DFT results

V2Ni2GeSi (P4mm) was studied in WC, where its density of states within about 0.2 eV of the Fermi level equals 0.976 states/eV per atom.
ZrFe<sub>4</sub>Pd (No. 216) was studied in PBEsol, where its density of states within about 0.2 eV of the Fermi level equals 0.989 states/eV per atom, its spin polarisation near the Fermi level equals -22.68 %, its shear modulus (Hill average) equals 95.86 GPa, its Young's modulus (Hill average) equals 244.0 GPa, its elastic constant C11 equals 282.6 GPa and its elastic constant C12 equals 127.3 GPa.
Mn2InAl (P4/mmm) (on the lattice of Mn2InGa) was studied in r²SCAN, where its density of states within about 0.2 eV of the Fermi level equals 0.692 states/eV per atom, its mean Fermi velocity equals 3.983 10⁵ m/s, its spin polarisation near the Fermi level equals -57.44 % and its largest spin moment on one atom equals 3.655 μB.
PdSn<sub>2</sub> (No. 225) (uniaxially strained by -1.5% along [001]) was studied in PBEsol, where its density of states within about 0.2 eV of the Fermi level equals 0.382 states/eV per atom, its mean Fermi velocity equals 9.578 10⁵ m/s, its energy relative to the unstrained cell equals 0.612 meV/atom and its uniaxial stress, positive in tension equals -0.805 GPa.
niobium monoxide (No. 221) (uniaxially strained by +1% along [111]) was studied in LDA, where its density of states within about 0.2 eV of the Fermi level equals 0.400 states/eV per atom, its energy relative to the unstrained cell equals 1.043 meV/atom and its uniaxial stress, positive in tension equals 2.884 GPa.
Within r2SCAN+rVV10, Hf<sub>3</sub>S<sub>3</sub>Se<sub>2</sub>Te (No. 156) is found to have a density of states within about 0.2 eV of the Fermi level of 0.182 states/eV per atom.
Within r2SCAN+rVV10, TaW<sub>3</sub>Ag<sub>2</sub> (No. 65) is found to have a density of states within about 0.2 eV of the Fermi level of 0.591 states/eV per atom.
PdCuGa<sub>2</sub> (No. 123) (fixed PdCuAl<sub>2</sub> cell) was studied in optB88-vdW, where its density of states within about 0.2 eV of the Fermi level equals 0.238 states/eV per atom.